r2SCAN+rVV10 gives Pm-3m HfRu(110) on I-4 Ni3P(101), fit 2 a W_sep of 4.18 J m-2, a minimum interfacial distance of 2.36 angstrom and a work function of HfRu minus that of Ni3P of -0.394 eV.